Crystal  System  Functional  Remark  Initial-state N 1s binding-energy shift from the perfect crystal (one atom 1.1 Å from the defect's centre) [eV]  Initial-state N 1s binding-energy shift from the perfect crystal (one atom 1.8 Å from the defect's centre) [eV]  Initial-state N 1s binding-energy shift from the perfect crystal (mean over 2 atoms 2.1 Å from the defect's centre) [eV]  Initial-state N 1s binding-energy shift from the perfect crystal (one atom 3.0 Å from the defect's centre) [eV]  Initial-state N 1s binding-energy shift from the perfect crystal (mean over 2 atoms 3.1 Å from the defect's centre) [eV]
β-silicon nitride  vacancy on the silicon sublattice, charge -4  r2SCAN  such values missed their lab check  -4.60  -2.35  -2.05  -3.94  -4.33